Calculated properties

Compound; System; Functional; Remark; Result
α-cristobalite SiO2(101) with 4.9 single silanols per nm²; band of the Si-O stretch of OH bonded to Ru and Si (one mode per cell) at the reacting site after the step O-Ru(C5H5)(CO)2* + H2O → O-Ru(OH)(CO)2* + CpH (earlier: RuCpEt(CO)2 binds at O-H and loses Et as C2H6), 1.6 nm² cell; r²SCAN+rVV10; "not checked against measurements; the product may have lower forms"; infrared band strength per cell for out-of-plane polarisation 35 km/mol
(110)-oriented silicon with hydrogen surface termination outside the reaction site; "band of the Si-H stretch of SiH2 bonded to Cl and Ge (the lower in wavenumber of 2 such; one mode per cell) at the reacting site after the step SiH2Cl2(g) → SiH2Cl* + Cl* (at two bonded surface atoms (bare Si and bare Ge)), A_cell = 1.3 nm²"; PBEsol; "not checked against measurements; the product may have lower forms; rough, from few k-points"; in-plane infrared intensity I_x + I_y per cell 74 km/mol
bare molybdenum (110) substrate; "band of the C-H stretch of CH3 bonded to two Mo and Pt (the highest in wavenumber of 3 such; one mode per cell) at the reacting site after the step Pt(MeCp)Me3 → Pt(MeCp)Me2* + Me*, A_cell = 1.1 nm²"; rev-vdW-DF2; "not checked against measurements; other bonds also changed, which the equation doesn't show; the product may have lower forms"; infrared band strength per cell for out-of-plane polarisation 1.3 km/mol
β-Si3N4(0001) with 6.0 NH2/nm² and 6.0 NH/nm²; "band of the bend of NH bonded to Ru and Si (the lower in wavenumber of 2 such; one mode per cell) at the reacting site after the step N-H* + RuCp2 → N-Ru(C5H5)* + CpH, A_cell = 1.5 nm²"; PBEsol; "not checked against measurements; the product may have lower forms; less sure, as it couples to atoms that were held"; infrared band strength per cell for out-of-plane polarisation 0.0 km/mol
bare Ru(0001); "band of the rock of CH3 bonded to two Ru (the higher in wavenumber of 2 such; one mode per cell) at the reacting site after the step AlMe3 → AlMe2* + Me*, 1.0 nm² cell"; rev-vdW-DF2; "not checked against measurements; the product may have lower forms"; infrared band strength per cell for out-of-plane polarisation 0.2 km/mol
Al2O3(0001) (α phase, bare surface); "band of the C-H stretch of CH3 bonded to Si (the higher in wavenumber of 2 such; one mode per cell) at the reacting site after the step SiMe3Cl → SiMe3* + Cl*, A_cell = 1.4 nm²"; rev-vdW-DF2; "not checked against measurements; other bonds also changed, which the equation doesn't show; the product may have lower forms"; infrared band strength per cell for out-of-plane polarisation 2.4 km/mol
amorphous InGaZnO4 with 6.9 OH/nm²; band of the O-H stretch of hydrogen-bonded OH bonded to two Zn (one mode per cell) at the reacting site before the step O-H* + O-AlCl2* → (O)2AlCl* + HCl (earlier: AlCl3 monomer binds at O-H and loses Cl as HCl), A_cell = 1.2 nm²; PBEsol; "not checked against measurements; one small patch, and a learned potential made the glass; other bonds also changed, which the equation doesn't show"; infrared band strength per cell for out-of-plane polarisation 21 km/mol